{"formula": "low-cristobalite SiO2(101) with 4.9 single silanol groups per square nanometre", "case": "reaction O-GaMe2* + H2O → O-GaMe(OH)* + CH4 (co-reactant's ligand exchange; following O-H* + GaMe3 → O-GaMe2* + CH4; the grafted Ga is bonded to one O and one OH of the surface), in-plane supercell area 1.63 nm²", "xc": "ωB97M-V//r2SCAN+rVV10 with a CCSD(T) cluster correction", "remark": "not checked against measurements", "binding energy before reaction (negative if bound) [eV]": -0.84, "net reaction energy including product desorption, from separated reactants to separated products [eV]": -0.53, "ΔE_rxn from the separated reactants to the adsorbed products, prior to desorption [eV]": -0.70, "E_des of the gaseous product [eV]": 0.17}